DFT results

With r2SCAN meta-GGA, we obtain for Ca2NiCu4Ga3 (P-4m2) an atomic volume of 16.8 A^3/atom.
With r2SCAN+U, we obtain for Rb₅Np₂Cl₁₂ (P1̄, #2) a plasma frequency of 0.13 eV, a r.m.s. Fermi speed of 0.21 ×10⁵ m/s, a ρ·λ of 709 ×10⁻¹⁶ Ω m², a lowest free-carrier plasma energy of 0.03 eV, a plasma frequency along the direction where it is highest of 0.19 eV and an electrical resistivity times electron mean free path (ρ·λ) for transport along the best axis of 353 ×10⁻¹⁶ Ω m².
Calculations on C₁₄H₁₁NO₂ (P1̄, #2) with r2SCAN+rVV10 yield a Bader partial charge averaged over C sites of 0.20 e, a Bader partial charge averaged over H sites of 0.08 e, a Bader partial charge averaged over O sites of -1.20 e and a Bader partial charge averaged over N sites of -1.37 e.
Calculations on NaSbBr₄ (C2/c, #15) with r2SCAN+rVV10 yield a me* at 2° from the ab-plane normal of 0.62 m_e, an effective electron mass at 2° to the a direction of 2.9 m_e and a me*[010] of 3.5 m_e.
Calculations on Hf2Ti4Au3C3 (C2/c) with r2SCAN meta-GGA yield a Hf 5d orbital occupancy per atom of 2.9, a band center ε_5d − EF of occupied Hf states of -2.92 eV, a Ti 3d orbital occupancy per atom of 2.8, a band center ε_3d − EF of occupied Ti states of -2.40 eV, an Au 5d orbital occupancy per atom of 9.6 and a band center ε_5d − EF of occupied Au states of -5.01 eV.
With r2SCAN meta-GGA, we obtain for Ca2ZrRuO6 (P21/c) a total magnetic moment per atom of 0.20 μB per atom.
With r2SCAN meta-GGA, we obtain for RhPtAl2 (P4/mmm) a bandgap calculated with spin–orbit coupling (SOC) of 0.00 eV.
Calculations on Sr₂CdAsP (Cmc2₁, #36) with r2SCAN+rVV10 yield an energy separation between the two highest valence bands of 0.12 eV.
With r2SCAN+rVV10, we obtain for C₁₀H₁₁NO₈Zn (P2₁, #4) an electric field gradient Vzz at N of -7.86 ×10²¹ V/m², a ηQ(N) of 0.36, a N quadrupolar coupling constant CQ (absolute value) of 3.88 MHz, a highest nuclear quadrupole resonance frequency of nitrogen of 3.26 MHz, an electric field gradient Vzz at Zn of 4.17 ×10²¹ V/m² and a ηQ(Zn) of 0.57.
With r2SCAN+rVV10 shifted to the HSE06 gap, we obtain for C₉H₉Br₂CuN₂ (C2/m, #12) a calculated E_onset − Eg of 0.05 eV, an E_onset (direct absorption, α = 10/μm) of 1.27 eV and an ideal solar cell efficiency η (thickness L = 0.5 μm, direct absorption) of 28.7 %.
With r2SCAN meta-GGA, we obtain for PdNb₃S₆ (R3̄, #148) a Pd 4d orbital occupancy per atom of 9.0, a band center ε_4d − EF of occupied Pd states of -3.12 eV, a Nb 4d orbital occupancy per atom of 4.0, a S 3p orbital occupancy per atom of 4.4 and a band center ε_3p − EF of occupied S states of -4.36 eV.
With r2SCAN meta-GGA, we obtain for europium-151 Mössbauer spectra of Eu₅O₄(SeO₃)₂Cl₃ (C2/m, #12) a mean isomer shift δ with respect to EuF₃ of 0.6 mm/s.
With r2SCAN+U+rVV10, we obtain for Fr2MnCl4 (I4/mmm) a me* (DOS) of 0.38 m_e, a CB effective density of states at 300 K of 5.8e+18 per cm³, a ΔE to next CB (same spin) of 0.22 eV, a hole effective mass mh* of 10 m_e, an effective hole mass for density of states calculations of 8.3 m_e and a valence band effective density of states Nv at 300 K of 6e+20 per cm³.
With r2SCAN+U, we obtain for NaDyNiWO6 (P21) a maximum atomic-sphere spin moment excluding 4f moments of 1.70 Bohr magnetons and a stabilization energy of the best altermagnetic state over the best competing magnetic state of -4.3 meV per magnetic atom.
With r2SCAN+rVV10, we obtain for K₄Ac₃PuS₈ (R3̄m, #166) a magnetization of 0.12 T.
With r2SCAN meta-GGA, we obtain for V₁₂AuGa₃ (Pmmm, #47) a V 3d orbital occupancy per atom of 4.0, a band center ε_3d − EF of occupied V states of -1.52 eV, an Au 5d orbital occupancy per atom of 9.4, a band center ε_5d − EF of occupied Au states of -6.08 eV, a Ga 4s orbital occupancy per atom of 1.2 and a band center ε_4s − EF of occupied Ga states of -7.29 eV.
Calculations on W₂MnNi₉ (P4/mmm, #123) with r2SCAN meta-GGA yield a nearest-neighbour W–Ni distance of 2.48 Å, a minimum Ni–Ni interatomic distance of 2.52 Å and a nearest-neighbour Mn–Ni distance of 2.53 Å.
With r2SCAN meta-GGA, we obtain for Y₃Au₂Sn₄ (C2/m, #12) an incompressibility of 68 GPa.
With HSE06 hybrid DFT, we obtain for Na2NdDyS4 (P2/m) (remark: 4f levels left out) a calculated smallest direct gap of 3.11 eV.
With r2SCAN+SOC, we obtain for K₃ScMo₃O₁₂ (Pca2₁, #29) a spin splitting of the valence band of 0.00 meV and a spin splitting of the conduction band of 2 meV.
Calculations on Cs3RbRu2O8 (P-3m1) with r2SCAN meta-GGA yield a hole effective mass mh* in the (001) plane of 23 m_e.
With r2SCAN+U, we obtain for vanadium(IV) oxyfluoride (P1, #1) a hydrostatic pressure coefficient of the energy gap of -42.0 meV/GPa, a calculated ∂Eg/∂(ln V) of 1.02 eV, a calculated volume deformation potential of the minimum direct band gap of 0.95 eV, a logarithmic derivative of the magnetic moment with respect to volume of 0.03 and a bulk modulus B of 24.3 GPa.
Calculations on YMnNiGe₂ (I4̄m2, #119) with r2SCAN meta-GGA yield a formation energy from the elements of -0.65 eV atom⁻¹.
With r2SCAN meta-GGA, we obtain for Cu₅Zn₂Ga (I4/mmm, #139) a nearest-neighbour Cu–Zn distance of 2.55 Å, a minimum Cu–Cu interatomic distance of 2.56 Å and a nearest-neighbour Cu–Ga distance of 2.56 Å.
With r2SCAN+rVV10, we obtain for C10H13BrO2 (P21) a CBM effective mass of 24.00 m_e.
Calculations on CaMgAu2Al (I-4m2) with r2SCAN meta-GGA yield a plasma frequency of 5.83 eV, a r.m.s. Fermi speed of 7.52 ×10⁵ m/s, a ρ·λ of 11.7 ×10⁻¹⁶ Ω m², a lowest free-carrier plasma energy of 5.30 eV, a plasma frequency along the direction where it is highest of 6.08 eV and an electrical resistivity times electron mean free path (ρ·λ) for transport along the best axis of 10.3 ×10⁻¹⁶ Ω m².
Calculations on KBiCuCl₆ (C2, #5) with r2SCAN+rVV10 yield an electron effective mass along an axis tilted 4 degrees from [101] of 4.5 m_e, a me*[010] of 7.3 m_e and an electron effective mass along an axis tilted 7 degrees from [101̄] of 14 m_e.
With r2SCAN meta-GGA, we obtain for MoAs₄ (C2/c, #15) a Mo 4d projected DOS at the Fermi level (states/eV per Mo atom) of 0.40, an As 4s projected DOS at the Fermi level (states/eV per As atom) of 0.016 and an As 4p projected DOS at the Fermi level (states/eV per As atom) of 0.053.
With r2SCAN+rVV10, we obtain for C₁₃H₁₄OS (P1̄, #2) an electric field gradient Vzz at O of 15.2 ×10²¹ V/m², a ηQ(O) of 0.06, an O quadrupolar coupling constant CQ (absolute value) of 9.42 MHz, a highest nuclear quadrupole resonance frequency of oxygen of 2.82 MHz, an electric field gradient Vzz at S of -20.1 ×10²¹ V/m² and a ηQ(S) of 0.68.
With r2SCAN+rVV10, we obtain for Y₂PdTe (Cmcm, #63) a real part of the dielectric function at 633 nm of 3.2 and an imaginary dielectric function ε2(633 nm) of 9.6.
Calculations on UMoO4 (Cmmm) with r2SCAN+U yield a me* (DOS) of 3.6 m_e, a CB effective density of states at 300 K of 1.7e+20 per cm³, a ΔE to next CB (same spin) of 0.57 eV, an energy of the opposite-spin conduction band minimum above the CBM of 0.69 eV, a hole effective mass mh* of 1.7 m_e and an effective hole mass for density of states calculations of 1.2 m_e.
With r2SCAN meta-GGA, we obtain for LaCu₄Al₂ (I4/mmm, #139) a reflectivity at 450 nm of 60 %, a reflectivity at 550 nm of 57 %, a reflectivity at 633 nm of 56 % and a reflectivity at 650 nm of 56 %.